Computed values

trigonal FeScSbO6 (P-31c) was studied in GGA-PBE, where its crystal density equals 5.23 g cm⁻³, its formation energy with respect to competing phases equals -35 meV/atom, its cohesive energy (E_coh) equals 5.26 eV per atom and its density of states at the Fermi energy equals 0.44 per eV per atom.
Within r²SCAN, orthorhombic YOsSi (Pnma) is found to have a crystal density of 9.51 g cm⁻³, a cohesive energy (E_coh) of 6.37 eV per atom and a density of states at the Fermi energy of 0.83 per eV per atom.
triclinic TaO2Br2 (P-1) was studied in r²SCAN+rVV10, where its cell volume per atom equals 20.1 A^3/atom.
Within r²SCAN+U, monoclinic EuCr2O4 (P2/c) is found to have a cell volume per atom of 12.4 A^3/atom.
Within r²SCAN+rVV10, orthorhombic K2LaBr5 (Pnma) is found to have a magnetization M of 0.00 μB per atom.
trigonal MnPtTe2S (P-3m1) was studied in r²SCAN+rVV10, where its formation energy from the elements equals -0.66 eV per atom.
Cs2BiInI6 (Fm-3m) was studied in HSE, where its calculated smallest direct band-gap energy E_g,dir equals 0.70 eV.
WRe2B (Cmcm) was studied in r²SCAN, where its shear modulus of elasticity equals 193 GPa and its elastic modulus (E) equals 494 GPa.